Relaxed structures from a DFT study of Co substituting for Al at the Σ5 (310)[001] symmetric tilt grain boundary in CsCl-type IrAl

They can include metastable forms and reference structures, such as a clean host or a free molecule. Learned potentials proposed many of the starting structures, and made any amorphous part.

A slab (Al77CoIr78, net moment 3.2 μB), relaxed in r2SCAN with the first 24 atoms held:
156
Lattice="8.9808 0 0 0 9.4666 0 0 0 38.58" pbc="T T F"
Al 1.499 7.913 16.852
Al 4.492 7.913 16.852
Al 7.486 7.913 16.852
Al 1.499 1.309 17.515
Al 4.492 1.309 17.515
Al 7.486 1.309 17.515
Ir 0.002 5.98 17.542
Ir 2.995 5.98 17.542
Ir 5.989 5.98 17.542
Al 1.499 4.112 18.808
Al 4.492 4.112 18.808
Al 7.486 4.112 18.808
Ir 0.002 9.014 18.815
Ir 2.995 9.014 18.815
Ir 5.989 9.014 18.815
Al 1.499 1.297 20.113
Al 4.492 1.297 20.113
Al 7.486 1.297 20.113
Ir 0.002 5.979 20.097
Ir 2.995 5.979 20.097
Ir 5.989 5.979 20.097
Al 1.499 7.908 20.777
Al 4.492 7.908 20.777
Al 7.486 7.908 20.777
Al 1.501 5.066 6.49
Al 4.495 5.066 6.49
Al 7.488 5.066 6.49
Ir 0.005 3.242 7.345
Ir 2.999 3.242 7.345
Ir 5.993 3.242 7.345
Al 1.501 1.297 8.037
Al 4.494 1.297 8.037
Al 7.488 1.297 8.037
Ir 0.004 6.147 8.191
Ir 2.997 6.147 8.191
Ir 5.991 6.148 8.191
Al 1.5 4.261 9.109
Al 4.494 4.261 9.109
Al 7.488 4.261 9.109
Ir 0.002 8.996 9.114
Ir 2.995 8.996 9.114
Ir 5.989 8.996 9.114
Al 1.5 7.114 9.977
Al 4.493 7.114 9.977
Al 7.487 7.114 9.977
Ir 0.004 2.337 10.098
Ir 2.997 2.337 10.098
Ir 5.991 2.337 10.098
Al 1.5 0.414 10.931
Al 4.493 0.414 10.931
Al 7.487 0.414 10.931
Ir 0.003 5.187 11.027
Ir 2.997 5.187 11.027
Ir 5.99 5.187 11.027
Al 1.5 3.264 11.929
Al 4.493 3.264 11.929
Al 7.487 3.264 11.929
Ir 0.003 7.991 11.964
Ir 2.996 7.991 11.964
Ir 5.99 7.991 11.964
Ir 0.003 1.347 12.907
Ir 2.996 1.347 12.907
Ir 5.99 1.347 12.907
Al 1.499 6.108 12.904
Al 4.493 6.108 12.904
Al 7.487 6.108 12.904
Ir 0.003 4.191 13.833
Ir 2.996 4.191 13.833
Ir 5.99 4.191 13.833
Al 1.499 8.907 13.83
Al 4.493 8.907 13.83
Al 7.486 8.907 13.83
Al 1.499 2.3 14.8
Al 4.493 2.3 14.8
Al 7.486 2.3 14.801
Ir 0.002 7.036 14.795
Ir 2.996 7.036 14.795
Ir 5.989 7.036 14.795
Ir 0.002 0.339 15.744
Ir 2.996 0.339 15.743
Ir 5.989 0.339 15.743
Al 1.499 5.124 15.733
Al 4.493 5.124 15.733
Al 7.486 5.124 15.733
Ir 0.003 3.208 16.715
Ir 2.996 3.208 16.715
Ir 5.99 3.208 16.715
Ir 0.002 3.203 20.903
Ir 2.996 3.203 20.903
Ir 5.989 3.203 20.904
Ir 0.002 0.331 21.889
Ir 2.996 0.331 21.889
Ir 5.989 0.332 21.89
Al 1.499 5.121 21.896
Al 4.493 5.121 21.896
Al 7.486 5.121 21.896
Al 1.499 2.296 22.81
Al 4.492 2.296 22.811
Al 7.486 2.296 22.811
Ir 0.002 7.031 22.851
Ir 2.995 7.031 22.852
Ir 5.989 7.03 22.852
Ir 0.003 4.183 23.788
Ir 2.995 4.183 23.788
Ir 5.989 4.183 23.789
Al 1.499 8.891 23.81
Al 4.493 8.89 23.808
Al 7.486 8.89 23.808
Ir 0.003 1.344 24.705
Ir 2.995 1.344 24.706
Ir 5.989 1.346 24.708
Al 1.499 6.1 24.732
Al 4.491 6.101 24.733
Al 7.488 6.101 24.733
Al 1.499 3.259 25.681
Al 4.489 3.26 25.682
Al 7.491 3.26 25.683
Ir 0.004 7.983 25.701
Ir 2.994 7.983 25.701
Ir 5.989 7.982 25.702
Ir 0.004 5.156 26.602
Ir 2.995 5.156 26.602
Ir 5.99 5.155 26.599
Al 1.499 0.429 26.676
Al 4.489 0.419 26.651
Al 7.49 0.419 26.651
Ir 0 2.342 27.532
Ir 2.998 2.342 27.532
Ir 5.99 2.34 27.528
Al 1.5 7.037 27.665
Al 4.486 7.044 27.663
Al 7.493 7.044 27.663
Ir 0.003 8.963 28.501
Ir 2.996 8.963 28.501
Ir 5.99 8.962 28.492
Al 1.499 4.256 28.586
Al 4.498 4.282 28.573
Al 7.482 4.283 28.573
Co 1.5 1.428 29.497
Al 4.494 1.419 29.451
Al 7.485 1.419 29.452
Ir -0.001 6.145 29.478
Ir 2.999 6.144 29.479
Ir 5.989 6.157 29.468
Ir 3.022 3.318 30.361
Ir 5.99 3.309 30.359
Ir 8.958 3.317 30.361
Al 1.499 7.942 30.52
Al 4.499 7.909 30.559
Al 7.481 7.908 30.56
Ir 3.033 0.404 31.225
Ir 5.99 0.405 31.235
Ir 8.948 0.403 31.225
Al 1.499 2.216 32.013
Al 4.503 2.24 32.08
Al 7.476 2.239 32.08

A slab (Al77CoIr78, net moment 2.4 μB), relaxed in r2SCAN with the first 24 atoms held:
156
Lattice="8.9808 0 0 0 9.4666 0 0 0 38.58" pbc="T T F"
Al 1.499 7.913 16.852
Al 4.492 7.913 16.852
Al 7.486 7.913 16.852
Al 1.499 1.309 17.515
Al 4.492 1.309 17.515
Al 7.486 1.309 17.515
Ir 0.002 5.98 17.542
Ir 2.995 5.98 17.542
Ir 5.989 5.98 17.542
Al 1.499 4.112 18.808
Al 4.492 4.112 18.808
Al 7.486 4.112 18.808
Ir 0.002 9.014 18.815
Ir 2.995 9.014 18.815
Ir 5.989 9.014 18.815
Al 1.499 1.297 20.113
Al 4.492 1.297 20.113
Al 7.486 1.297 20.113
Ir 0.002 5.979 20.097
Ir 2.995 5.979 20.097
Ir 5.989 5.979 20.097
Al 1.499 7.908 20.777
Al 4.492 7.908 20.777
Al 7.486 7.908 20.777
Al 1.501 5.064 6.491
Al 4.495 5.064 6.491
Al 7.489 5.064 6.491
Ir 0.006 3.24 7.345
Ir 2.999 3.24 7.345
Ir 5.993 3.24 7.345
Al 1.501 1.295 8.037
Al 4.494 1.295 8.037
Al 7.488 1.295 8.037
Ir 0.004 6.146 8.191
Ir 2.997 6.145 8.191
Ir 5.991 6.145 8.191
Al 1.501 4.259 9.11
Al 4.494 4.259 9.11
Al 7.488 4.259 9.11
Ir 0.002 8.994 9.115
Ir 2.995 8.994 9.115
Ir 5.989 8.994 9.115
Al 1.5 7.112 9.977
Al 4.494 7.112 9.977
Al 7.487 7.112 9.977
Ir 0.004 2.335 10.098
Ir 2.997 2.335 10.098
Ir 5.991 2.335 10.098
Al 1.5 0.413 10.931
Al 4.493 0.413 10.931
Al 7.487 0.413 10.931
Ir 0.003 5.186 11.027
Ir 2.997 5.186 11.027
Ir 5.991 5.186 11.027
Al 1.5 3.263 11.93
Al 4.494 3.263 11.93
Al 7.487 3.263 11.93
Ir 0.003 7.989 11.964
Ir 2.996 7.989 11.964
Ir 5.99 7.989 11.965
Ir 0.003 1.346 12.907
Ir 2.996 1.346 12.907
Ir 5.99 1.346 12.907
Al 1.5 6.107 12.904
Al 4.493 6.107 12.904
Al 7.487 6.107 12.904
Ir 0.003 4.19 13.834
Ir 2.996 4.19 13.834
Ir 5.99 4.19 13.834
Al 1.499 8.906 13.83
Al 4.493 8.906 13.83
Al 7.487 8.906 13.83
Al 1.499 2.299 14.8
Al 4.493 2.299 14.801
Al 7.487 2.299 14.801
Ir 0.002 7.035 14.795
Ir 2.996 7.035 14.795
Ir 5.989 7.035 14.795
Ir 0.002 0.338 15.743
Ir 2.996 0.338 15.743
Ir 5.989 0.338 15.744
Al 1.499 5.124 15.733
Al 4.492 5.124 15.734
Al 7.486 5.124 15.734
Ir 0.003 3.208 16.715
Ir 2.996 3.208 16.715
Ir 5.99 3.208 16.715
Ir 0.002 3.204 20.904
Ir 2.995 3.204 20.904
Ir 5.989 3.204 20.904
Ir 0.002 0.333 21.891
Ir 2.995 0.333 21.891
Ir 5.989 0.332 21.889
Al 1.498 5.122 21.896
Al 4.492 5.122 21.896
Al 7.486 5.122 21.896
Al 1.498 2.297 22.811
Al 4.492 2.297 22.811
Al 7.486 2.297 22.811
Ir 0.002 7.031 22.852
Ir 2.996 7.031 22.853
Ir 5.989 7.031 22.853
Ir 0.002 4.184 23.789
Ir 2.996 4.184 23.789
Ir 5.989 4.184 23.79
Al 1.499 8.891 23.809
Al 4.492 8.891 23.808
Al 7.487 8.891 23.808
Ir 0.002 1.348 24.709
Ir 2.996 1.347 24.709
Ir 5.989 1.347 24.707
Al 1.499 6.101 24.734
Al 4.493 6.101 24.733
Al 7.485 6.101 24.733
Al 1.499 3.262 25.682
Al 4.493 3.262 25.684
Al 7.485 3.262 25.684
Ir 0.001 7.983 25.702
Ir 2.996 7.983 25.702
Ir 5.989 7.984 25.704
Ir 0 5.154 26.603
Ir 2.998 5.154 26.601
Ir 5.989 5.154 26.606
Al 1.499 0.423 26.654
Al 4.492 0.423 26.652
Al 7.487 0.423 26.652
Ir 0 2.341 27.53
Ir 2.998 2.341 27.53
Ir 5.989 2.34 27.538
Al 1.499 7.038 27.662
Al 4.494 7.041 27.662
Al 7.485 7.041 27.662
Ir 0 8.96 28.489
Ir 2.998 8.96 28.49
Ir 5.99 8.971 28.499
Al 1.499 4.286 28.57
Al 4.503 4.28 28.596
Al 7.476 4.28 28.597
Al 1.5 1.426 29.484
Al 4.493 1.424 29.477
Al 7.487 1.424 29.478
Ir 3.001 6.151 29.472
Ir 5.989 6.171 29.481
Ir 8.977 6.151 29.474
Ir 0.014 3.309 30.342
Ir 2.985 3.31 30.342
Ir 5.99 3.307 30.387
Al 1.5 7.919 30.528
Al 4.49 7.94 30.556
Al 7.489 7.941 30.557
Ir 0.016 0.403 31.221
Ir 2.986 0.402 31.221
Ir 5.99 0.436 31.254
Al 4.426 2.246 32.097
Al 7.553 2.245 32.096
Co 1.502 2.265 32.139

A slab (Al77CoIr78, net moment 2.9 μB), relaxed in r2SCAN with the first 24 atoms held:
156
Lattice="8.9808 0 0 0 9.4666 0 0 0 38.58" pbc="T T F"
Al 1.499 7.913 16.852
Al 4.492 7.913 16.852
Al 7.486 7.913 16.852
Al 1.499 1.309 17.515
Al 4.492 1.309 17.515
Al 7.486 1.309 17.515
Ir 0.002 5.98 17.542
Ir 2.995 5.98 17.542
Ir 5.989 5.98 17.542
Al 1.499 4.112 18.808
Al 4.492 4.112 18.808
Al 7.486 4.112 18.808
Ir 0.002 9.014 18.815
Ir 2.995 9.014 18.815
Ir 5.989 9.014 18.815
Al 1.499 1.297 20.113
Al 4.492 1.297 20.113
Al 7.486 1.297 20.113
Ir 0.002 5.979 20.097
Ir 2.995 5.979 20.097
Ir 5.989 5.979 20.097
Al 1.499 7.908 20.777
Al 4.492 7.908 20.777
Al 7.486 7.908 20.777
Al 1.501 5.066 6.49
Al 4.495 5.066 6.49
Al 7.488 5.066 6.49
Ir 0.005 3.242 7.345
Ir 2.999 3.242 7.345
Ir 5.993 3.242 7.345
Al 1.501 1.298 8.037
Al 4.494 1.298 8.037
Al 7.488 1.297 8.037
Ir 0.004 6.148 8.191
Ir 2.997 6.148 8.191
Ir 5.991 6.148 8.191
Al 1.5 4.261 9.11
Al 4.494 4.261 9.11
Al 7.488 4.261 9.109
Ir 0.002 8.996 9.114
Ir 2.995 8.996 9.114
Ir 5.989 8.996 9.114
Al 1.5 7.114 9.977
Al 4.494 7.114 9.977
Al 7.487 7.114 9.977
Ir 0.004 2.337 10.098
Ir 2.997 2.337 10.098
Ir 5.991 2.337 10.098
Al 1.5 0.415 10.931
Al 4.493 0.414 10.931
Al 7.487 0.414 10.931
Ir 0.003 5.187 11.027
Ir 2.997 5.187 11.027
Ir 5.99 5.187 11.027
Al 1.5 3.264 11.929
Al 4.493 3.264 11.929
Al 7.487 3.264 11.929
Ir 0.003 7.991 11.964
Ir 2.996 7.991 11.964
Ir 5.99 7.991 11.964
Ir 0.002 1.347 12.907
Ir 2.996 1.347 12.907
Ir 5.99 1.347 12.908
Al 1.499 6.109 12.904
Al 4.493 6.108 12.904
Al 7.487 6.108 12.904
Ir 0.003 4.191 13.834
Ir 2.996 4.191 13.834
Ir 5.99 4.191 13.834
Al 1.499 8.907 13.83
Al 4.493 8.907 13.83
Al 7.486 8.907 13.83
Al 1.499 2.3 14.8
Al 4.493 2.3 14.801
Al 7.486 2.3 14.801
Ir 0.002 7.037 14.795
Ir 2.996 7.037 14.795
Ir 5.989 7.036 14.795
Ir 0.002 0.339 15.743
Ir 2.996 0.339 15.743
Ir 5.989 0.339 15.744
Al 1.499 5.125 15.733
Al 4.493 5.125 15.733
Al 7.486 5.124 15.733
Ir 0.003 3.209 16.716
Ir 2.996 3.209 16.715
Ir 5.99 3.208 16.715
Ir 0.001 3.203 20.907
Ir 2.996 3.203 20.907
Ir 5.989 3.203 20.904
Ir 0.002 0.33 21.89
Ir 2.995 0.331 21.89
Ir 5.989 0.331 21.89
Al 1.499 5.121 21.896
Al 4.492 5.122 21.895
Al 7.486 5.121 21.895
Al 1.499 2.295 22.811
Al 4.493 2.295 22.811
Al 7.485 2.295 22.811
Ir 0.002 7.03 22.853
Ir 2.995 7.03 22.853
Ir 5.989 7.03 22.853
Ir 0.002 4.184 23.791
Ir 2.996 4.184 23.791
Ir 5.989 4.183 23.787
Al 1.499 8.889 23.808
Al 4.493 8.89 23.808
Al 7.486 8.89 23.808
Ir 0.002 1.345 24.707
Ir 2.996 1.345 24.707
Ir 5.989 1.345 24.709
Al 1.499 6.098 24.736
Al 4.493 6.1 24.733
Al 7.486 6.1 24.733
Al 1.499 3.261 25.68
Al 4.495 3.26 25.679
Al 7.484 3.26 25.679
Ir 0.002 7.98 25.702
Ir 2.996 7.98 25.702
Ir 5.989 7.981 25.704
Ir 3 5.151 26.605
Ir 5.989 5.153 26.605
Ir 8.979 5.151 26.605
Al 1.499 0.42 26.651
Al 4.49 0.416 26.654
Al 7.489 0.416 26.654
Ir 0 2.341 27.528
Ir 2.998 2.341 27.529
Ir 5.99 2.339 27.533
Al 1.499 7.048 27.66
Al 4.492 7.039 27.667
Al 7.488 7.039 27.667
Ir 0.002 8.97 28.5
Ir 2.996 8.969 28.501
Ir 5.99 8.963 28.498
Al 1.499 4.269 28.573
Al 4.503 4.287 28.584
Al 7.477 4.288 28.584
Al 1.499 1.434 29.457
Al 4.496 1.418 29.468
Al 7.483 1.418 29.468
Ir 0.016 6.142 29.467
Ir 2.982 6.141 29.465
Ir 5.989 6.165 29.487
Ir 3.006 3.321 30.361
Ir 5.99 3.305 30.368
Ir 8.975 3.322 30.36
Co 1.498 7.928 30.524
Al 4.465 7.933 30.542
Al 7.514 7.932 30.543
Ir 0.021 0.435 31.23
Ir 2.975 0.434 31.23
Ir 5.99 0.4 31.239
Al 4.496 2.228 32.077
Al 7.483 2.23 32.077
Al 1.499 2.278 32.066
